Computed values

- CaLaPt4 intermetallic (F-43m), neutral platinum vacancy defect (Vac_Pt), 24-atom simulation cell, with respect to the elemental phases: GGA-PBEsol formation energy 2.57 eV